Calculated properties

Crystal	Space group	Case	Method	Remark	Result	experiment
GeSi5C6	P3m1	B-for-C substitution (site 6 of 6), 1 in every 24 substituted	LDA	doubtful: it includes the strain energy of another functional's geometry	substitution energy E_sub 1.6 eV	-
Pb2CGe	P-4m2	P-for-Ge substitution, dopant: P, 25%	PBEsol	-	electronic density of states near the Fermi level (within about 0.4 eV) 0.294 states/eV per atom	-
KLiZnS2	I-4m2	(100) facet, thickness t = 3.9 Å	PBEsol	-	E_vac − E_CBM 2.2 eV	-
L10 NiFe	P4/mmm	(110) surface, 7.0 Å film	PBEsol	-	electronic density of states near the Fermi level (within about 0.2 eV) 1.067 states/eV per atom; max. atomic spin moment ms 2.883 μB	-
BaCeO2F2	R3m	-	PBE+U	-	V/N 17 Å³ per atom	-
CdZn3SO3	Pm	Ag-for-Cd substitution, +1.5% biaxial strain in the (001) plane (indexed on the ordered cell), 1 in 4	PET-OMat-S (machine-learned potential)	-	substitution energy E_sub 2.0 eV	-
HfRh3	Pm-3m	(111) surface, 4.5 Å film	r2SCAN	-	surface energy γ 2.3 J/m^2	-
Cd2SeTe	R3m	-	HSE06@PBE	-	calculated widest DOS gap near the Fermi level EF 0.841 eV; calculated ε(lowest unoccupied) − ε(highest occupied) 0.841 eV	-
HfMoSi2C4	P3m1	neutral C vacancy defect (next to 1 Mo and 3 Si), supercell size: 32 atoms	r2SCAN	-	average nearest-neighbor outward relaxation at the defect site -0.164 Å; maximum change in position of a host atom 0.505 Å	-
hcp Cd	-	(0001) facet, thickness t = 11.3 Å	MACE-MPA-0 (machine-learned potential)	-	surface energy γ 0.2 J/m^2	Cd (phase not stated): mean surface energy = 0.675 J/m² (563 to 573 K)
LaYO3	P2_1/m	(010) facet, thickness t = 3.7 Å	vdW-DF-C09	-	IP 4.5 eV	-
InGa4Al3Sb4As4	Pm	-	PBEsol+D3(BJ)	doubtful: it includes the strain energy of another functional's geometry	mixing enthalpy with respect to Pm InGa4Al3As8 and Pm InGa4Al3Sb8 28.77 meV atom⁻¹	-
ordered Hf0.5Zr0.5H2	C2/m	(010) facet, thickness t = 5.3 Å	LDA	-	work function Φ 3.1 eV	-
ZrSiO	P4/nmm	neutral Zr vacancy defect, supercell size: 24 atoms	r2SCAN	-	average nearest-neighbor outward relaxation at the defect site 0.186 Å; maximum change in position of a host atom 0.210 Å	-
CoPdGe2	Pmn2_1	(100) facet, thickness t = 8.5 Å	PBEsol	-	work function Φ 4.6 eV	-
BaSrNb2O6	Fm-3m	neutral Nb vacancy defect, supercell size: 30 atoms	PBE	-	electronic density of states near the Fermi level (within about 0.4 eV) 0.073 states/eV per atom	-